We ran DFT-PBEsol on YRu2P2 [I4/mmm] and found that its density is 7.687 g cm⁻³, its ⟨d_NN⟩ is 2.479 angstrom, its cell parameter a is 4.009 angstrom, its lattice constant c is 9.490 angstrom and its avg. NN distance at the P site (5 neighbors) is 2.338 angstrom.